First-principles data

Calculations on a Hf atom (in Cl4Hf; bonded to 4 Cl, and to 2 F of the surface) of reacted HfCl4 (turned into Cl4FHf (with F from the slab, on F and Ga)) on GaN(10-10), with one F on each top Ga and one H on each top N (adsorbate coverage of 1.01 per nm²) with r²SCAN ΔSCF on r²SCAN+rVV10 geometries (remark: its lab check passed, but had no case like this; its calibration, in a metal, may not carry over; other products may be lower; less sure for a transition metal in a compound) yield a Hf 4f7/2 binding energy (referenced to the vacuum level of the adsorbate-free surface, calibrated to one measured line) of 23.04 eV.

With HISS, we obtain for a chlorine-on-oxygen substitution in α-Al2O3 in R-3c, no. 167 (spin-polarized, total moment 1 μB at charge state 0 and 0 μB at charge state -1) (remark: one charge is never the lowest (negative U); such barriers missed their lab check, and real ones can be far lower) a classical barrier for electron capture at charge state 0 (configuration-coordinate diagram) of 0.05 eV and an electron capture barrier from Marcus theory (initial charge state 0) of 0.04 eV.

With ωB97M-V/SMD//B3LYP-D4, we obtain for the wet-etch intermediate for aqueous cleavage of the Si-O bond in SiH(GeH3)2-OH, a cluster model of SiGe, by water (3 further explicit waters, in pure water, associative path; at this point: adduct) a bond order (Wiberg) of the Si–O linkage to the departing fragment of 0.50, an IAO net charge q(Si) of the central atom of 1.01 e and a leaving O atom charge (IAO) of -0.91 e.

With DFT (r2SCAN), we obtain for an O atom (bonded to 4 Zn; 3.29 Å from the defect) at an O vacancy with one H 3.5 Å away (charge -1; as H on metal; the missing O was bonded to 1 In and 3 Zn; the metals nearest to the vacant site are In at 1.6 Å, Zn at 1.9 Å, Zn at 2.6 Å, Zn at 2.6 Å and Zn at 3.0 Å) in In-Zn-O in the amorphous phase (In:Zn at. ratio 1:5) (remark: such values missed their lab check; a learned potential made the glass; metals trap two of the electrons, and in HSE06 such forms are almost never as stable as charge +1; includes a lasting rearrangement of the glass) a ¹⁷O quadrupolar coupling constant C_Q of 1.48 MHz and an electric-field-gradient (EFG) asymmetry η of 0.64.

With DFT (PBEsol), we obtain for a free-standing 1.19 nm thick (0001) film of Co in P63/mmc (6 atomic layers, with 9.6 H atoms/nm² adsorbed in an ordered layer on the top face, 300 K, current along [11-20]) (remark: not checked against measurements) a ballistic conductance per unit width of 15.2 G₀/nm, a specific ballistic conductance Gb/A of 0.990 ×10¹⁵ S/m², a ballistic conductance per area normalized to the bulk value of 0.887, a (σ/τ)/(σ/τ)_bulk at equal constant τ of 0.760 and a ratio of majority-spin to total ballistic conductance of 44 %.

Calculations on a boron-on-indium substitution in c-In2O3 (C2-symmetric In site, q = +3, 1 unpaired electron(s), off-centre B) with DFT (r2SCAN) yield an interatomic distance between B and the closest of the oxygen atoms neighboring it or its unrelaxed position of 1.44 angstrom, a longitudinal spring constant between boron and its nearest oxygen atom among the neighbors of its relaxed and initial positions of 14.0 eV/Å², a boron–oxygen separation (2nd closest O atom neighbouring B or its initial position) of 1.48 angstrom, a k_stretch(B–O) for the 2nd nearest O neighbouring B or its starting site of 8.8 eV/Å², a d(B–O) for the 3rd closest O neighboring B or its starting site of 1.51 angstrom and a k_stretch(B–O) for the 3rd closest O to B among those adjacent to it or to its initial site of 6.5 eV/Å².

Calculations on a N3≡Ga• dangling bond near the SiO2/GaN polar-face interfaces (0.7 Å into the GaN from interface 1, the Ga face, (0001), of GaN against SiO2, total charge 0, reaction: Ga• + H2S → Ga-SH + H) with DFT (r2SCAN) (remark: one path at one site in one model; a route with other bond changes is lower; the released atom ends up bonded, not free; more than one step, with one saddle converged; not checked against measurements) yield a forward barrier height of 1.50 eV and a backward barrier of 0.82 eV.

Calculations on the gas-phase dissociative ionization e⁻ + ZrPh(OMe)3 → Zr(OMe)3⁺ + Ph + 2 e⁻ with B2GP-PLYP-D3(BJ)//ωB97X-D3(BJ) (remark: not checked against measurements) yield a thermochemical threshold at 0 K of 9.44 eV.

With rev-vdW-DF2, we obtain for Ta_3 on hydroxylated monoclinic HfO2(-111) (2.3 terminal, 2.3 bridging OH per nm²) (lowest-energy structure found, surface reactions included) (remark: the same calculation in r2SCAN+rVV10 missed its lab check; it reacts with the surface, and a lower structure may well be missing) a formation energy per atom with respect to bulk metal of 1.92 eV and a binding energy per atom relative to free atoms (positive = bound) of 6.33 eV.

Calculations on Ir(CH2CHCH2)(CO)3(a) → Ir(CO)3(a) + CH2CHCH2(a) on Ir(111) precovered with 5.6 × 10¹⁴ CO/cm² (lateral cell area: 1.61 nm²) with harmonic transition-state theory on optB88-vdW//rev-vdW-DF2 (remark: the same calculation in rev-vdW-DF2 missed its lab check on clean surfaces' barriers; a bond is so stretched that an adsorbate may be little more than its pieces; a ligand is bound by another atom than usual; an adsorbed state may be short-lived; the barrier may be far too high, as the path may not begin at the reactant's lowest pose; may be too fast, as any rise to the separated fragments isn't counted) yield a log₁₀ of the forward rate constant kf (s⁻¹) at 200 °C of 1.1, a log₁₀ of the forward rate constant kf (s⁻¹) at 300 °C of 3.2 and a log₁₀ of the forward rate constant kf (s⁻¹) at 400 °C of 4.7.

Calculations on Cl migration by the interstitial mechanism in NbAl3 in I4/mmm with r²SCAN+rVV10 on rescaled r²SCAN geometries (remark: not checked against measurements) yield an Em in the (001) plane (w/o ZPE) of 0.68 eV and a migration energy Em within the (001) plane including r2SCAN ZPE of 0.67 eV.

With hybrid DFT (HSE06), we obtain for a cobalt-on-hafnium substitution in HfZrO4 in Pc, no. 7 (polar orthorhombic phase, Hf and Zr in alternate (001) planes, charge +1, spin 1, about C1 symmetry, nucleus: Co with 6 O at 1.85 to 1.95 Å, part of the defect and with the most spin) (remark: a lower, rearranged state exists; the ground state is unsure) a Voronoi spin population of the atom of 1.146 electrons, an integrated s spin density inside the atomic PAW sphere of 0.004 electrons, a local p-channel spin population (PAW-sphere projection) of 0.014 electrons and a d-orbital spin population in the atom's PAW sphere of 1.113 electrons.

With r²SCAN+rVV10, we obtain for CH4/TaC(100), clean surface (non-dissociative adsorption, θ = 0.78 nm⁻²) a surface deformation energy of 0.01 eV, an adsorbate deformation energy of 0.01 eV, an interaction energy between the deformed adsorbate and the deformed surface of -0.24 eV, a nonlocal correlation contribution to the adsorption energy (dispersion) of -0.14 eV, a ΔZPE_ads of 0.02 eV and a maximum harmonic frequency of the adsorbate of 3149 cm⁻¹.

Calculations on interstitial Sn in amorphous Ta2O5 (defect charge +2, ensemble average over cells) with DFT (r2SCAN) (remark: not checked against measurements; a learned potential made the glass) yield an effective migration barrier over 10 Å, measured from the lowest site of 2.80 eV.

With rev-vdW-DF2//r²SCAN+rVV10, we obtain for the ligand transfer F* + Si(CH3)4 → CH3* + SiF(CH3)3, which hands CH3 to a top Li atom (originally bonded to 5 F) on LiF(100) surface (A = 1.18 nm² per surface cell) (remark: not checked against measurements; includes a rearrangement after desorption) a product desorption energy of -0.66 eV.

With HSE06 on r²SCAN geometries, we obtain for Zn2SnO4 (P4122) with 12.5% of the Sn sites occupied by Zr (1.5×10²¹ cm⁻³) (periodically repeated neutral dopants, lattice constants fixed at the undoped r2SCAN values, no SOC) (remark: not checked against measurements) a doping-induced shift of the lowest sublevel of the split valence band edge of -0.080 eV, a weight of the lowest split VBM level in the spectral function of 10 %, a shift of the second-lowest VBM sublevel (doped − undoped) of 0.004 eV and a spectral weight in the next-to-lowest level arising from valence band edge splitting of 88 %.

With r²SCAN+rVV10, we obtain for the etch step (*Ge)2(*GeH)Si(OH) + H2O(g) → (*Ge)(*GeH)Si(OH)2 + *GeH (H2O breaking the Si-Ge back bond) on OH/H-terminated Si0.5Ge0.5(100) (OH on Si and H on Ge in each dimer, alternating sides of the row) (at the silicon atom that originally has one 1.66 Å Si-O bond and 2.38, 2.39 and 2.46 Å Si-Ge bonds, losing the 2.39 Å bond, 1.22 nm² per cell) (remark: not checked against measurements; one random arrangement of the alloy) an initial-state adsorption energy Ead (negative for binding) of -0.66 eV, a reaction energy from separated reactants to product of -0.49 eV and an E(product) − E(separated reactants) at the best site found of -0.55 eV.

With r²SCAN-D4//ωB97X-D3(BJ), we obtain for the ligand redistribution CoCl2(g) + SiH2I2(g) → CoClI(g) + SiH2ClI(g) (remark: not checked against measurements) a H(products) − H(reactants) at 298 K of -30.5 kJ/mol.

With transition-state theory on PBEsol with r²SCAN+rVV10's prefactor, we obtain for a single Sb atom adsorbed at the B step edge (triangular microfacet) of Au(111) (remark: the same calculation in r2SCAN+rVV10 missed its lab check on barriers; the prefactor is assumed, and may be tenfold off) an interlayer mass-transport rate per path, exchange mechanism, downward, at 25 °C of 6.1e+08 s⁻¹, an interlayer mass-transport rate per path, exchange mechanism, downward, at 100 °C of 3.3e+09 s⁻¹, an interlayer mass-transport rate per path, exchange mechanism, downward, at 250 °C of 2.2e+10 s⁻¹ and an interlayer mass-transport rate per path, exchange mechanism, downward, at 400 °C of 6.3e+10 s⁻¹.

Calculations on an O atom (bonded to 2 Ga and 1 Zn; 2.74 Å from the defect) at interstitial H (charge -1; as a hydroxyl; nearest metals Ga at 2.5 Å, Ga at 2.5 Å, Ga at 2.5 Å, Zn at 2.6 Å and Ga at 3.2 Å) in Ga-Zn-O in the amorphous phase (Ga:Zn at. ratio 5:1) with HSE06 on r²SCAN geometries (remark: such values missed their lab check; a learned potential made the glass; metals trap two of the electrons) yield a ¹⁷O quadrupolar coupling constant C_Q of 5.51 MHz.

Calculations on the gas-phase protolysis InClI2 + HI → InI3 + HCl with ωB97X-D3(BJ) yield a distance between the newly bonded In and I atoms in the first product of 2.60 angstrom, a Mayer bond order of the new In-I bond in the first product of 1.11, a Hirshfeld charge q(In) in the first product of 0.42 e, a newly formed H–Cl bond distance in product 2 of 1.28 angstrom and a second-product Mayer bond order for the newly created H–Cl bond of 0.99.

With HISS, we obtain for a nitrogen-on-oxygen substitution in rhombohedral LaAlO3 (spin-polarized, total moment 2 μB at charge state +1 and 1 μB at charge state 0) (remark: one charge is never the lowest (negative U); the spin is unsure; this method missed its lab check) an ε(0/1+) − Ev of 1.78 eV and an Ec − ε(0/1+) of 4.38 eV.

Calculations on the etch step (*O)3SiCl + HCl(g) + H2O(g) → (*O)2SiCl2 + *OH + H2O(g) (HCl breaking the Si-O back bond, with H2O as the proton's relay) on SiO2(101) (α-cristobalite, 4.9 Cl/nm²) (1.63 nm² slab model) with transition-state theory on HSE06-D3(BJ)//r²SCAN+rVV10 (remark: r2SCAN+rVV10 missed its lab check on barriers; the products lie above the transition state) yield a log10 of the elementary-step rate constant in s⁻¹ from the adsorbed state at T = 25 °C of -16.8, a log10 of the elementary-step rate constant in s⁻¹ from the adsorbed state at T = 250 °C of -5.0 and a log10 of the elementary-step rate constant in s⁻¹ from the adsorbed state at T = 600 °C of 1.2.

With ωB97M-V//ωB97X-D3(BJ), we obtain for the reactant complex of the gas-phase protolysis AlH(CH3)2 + H2O2 → AlH(CH3)(OOH) + CH4 (singlet) (remark: not checked against measurements) an enthalpy at 298 K with respect to the infinitely separated reactants of -74.1 kJ/mol.

Calculations on an oxygen divacancy in hafnon (HfSiO4) (charge state -2) with DFT (r2SCAN) (remark: such values missed their lab check) yield an O 1s EB(defective) − EB(pristine) in the initial-state picture for an atom 3.3 Å from the defect centre of -1.24 eV, an O 1s BE shift vs. the defect-free crystal in the initial-state approximation (single atom 3.5 Å from the defect centre, 3rd highest in value of 3 environments at this distance) of -0.95 eV, an O 1s BE shift vs. defect-free bulk in the initial-state approximation (single atom 3.5 Å from the defect centre, 2nd highest in value of 3 environments at this distance) of -0.48 eV, an oxygen 1s initial-state core-level shift (CLS) in binding energy with respect to the pristine crystal, for the one atom with the highest value among 3 inequivalent types 3.5 Å from the center of the defect of -0.30 eV, an O 1s EB(defective) − EB(pristine) in the initial-state picture for an atom 3.7 Å from the defect centre of -0.91 eV and an O 1s EB(defective) − EB(pristine) in the initial-state picture for an atom 4.1 Å from the defect centre of -1.33 eV.

With HSE06 (partly with r²SCAN force constants) + T-matrix and Boltzmann transport, we obtain for a molybdenum-on-boron substitution in zinc-blende BAs (charge 0, 1 unpaired e⁻, defect conc. 1E20/cm³) (remark: the same calculation in r2SCAN missed its lab check; leaves out scattering by the defect's spin or reorientation; rough, as its electronic state depends on the k-points) a lattice thermal conductivity reduction at room temperature of 92 % and an increase in inverse thermal conductivity at room temperature of 7.2 m K/kW.

Calculations on the surface reaction Al(CH3CH(CH2)CH3)3(ads) → Al(CH3CH(CH2)CH3)2(ads) + CH3CH(CH2)CH3(ads) on RuAl(110) with mixed Al/Ru termination with harmonic transition-state theory on rev-vdW-DF2 (remark: this method missed its lab check on barriers) yield a log₁₀ of the forward rate constant kf (s⁻¹) at 200 °C of 12.3, a log₁₀ of the forward rate constant kf (s⁻¹) at 300 °C of 12.6, a log₁₀ of the forward rate constant kf (s⁻¹) at 400 °C of 12.8, a log10 of the reverse rate constant in s⁻¹ at 300 °C, per site at unit coverages of 8.8 and a log10 of the reactive sticking probability at 300 °C of 0.0.

Calculations on Ag migration by the vacancy mechanism in Ru2Al3 in I4/mmm (on Al's site, paired with a vacancy of Al) with optB86b-vdW on r²SCAN geometries (remark: the same calculation in r2SCAN missed its lab check; an upper bound) yield an activation energy of diffusion at a fixed vacancy concentration of 0.79 eV.

With DFT (r2SCAN), we obtain for Ta on Ti's site in TiSi in Pnma (rich limits set by the pure elements or spontaneous vacancies, ignoring other compounds) (remark: not checked against measurements) a Ta impurity formation energy in the Ti-rich limit, referenced to bulk Ta of 0.49 eV and a Ta impurity formation energy in the Si-rich limit, referenced to bulk Ta of -1.12 eV.

Calculations on Fe in place of Ti paired with a vacancy of O at the 180° domain wall on (100) in tetragonal BaTiO3 (with a and b clamped to SrTiO3, charge +1, defect at (0.5, 0.5, 0.5) and (0.5, 0, 0.5) of the non-polar parent's cell, one defect per 65 Å² of wall, wall moving held flat) with PBEsol on r²SCAN+rVV10 geometries (remark: not checked against measurements; sensitive to the k-mesh) yield a DW migration barrier, defect-free, same wall area of 0.307 eV.

With PBE0-D3(BJ)/SMD//B3LYP-D4 with 12 explicit outer waters, we obtain for the aqueous equilibrium [Rh(NH3)(H2O)5]³⁺ ⇌ [Rh(NH3)(OH)(H2O)4]²⁺ + H⁺ (remark: the same calculation in ωB97M-V/SMD missed its lab check; the method's mean absolute error on like measurements is 2.2 log units) an acidity constant pK_a at 25 °C of 0.1.

With HSE06 on r²SCAN geometries, we obtain for interstitial lithium at the 90° Shockley partial with an phosphorus core in InP in F-43m, no. 216 (Burgers vector 1/6⟨112⟩, line along ⟨110⟩, glide plane (111), core structure: glide set, with the double-period reconstruction, one defect per 16.7 Å of line) (remark: the same calculation in r2SCAN missed its lab check in Si; only the best place tried, as it's hardly bound or is repelled; includes the potential of a charged line, which depends on the cell) an Eb to the dislocation (q = +1, Eb > 0 attractive) of -0.11 eV.